First-principles data

LDA gives rocksalt AgF (Fm-3m) (+1% (110) biaxial strain, out-of-plane dimension fixed) (remark: doubtful) a density of states N(E) averaged over approximately E_F ± 0.2 eV of 0.264 states/eV per atom.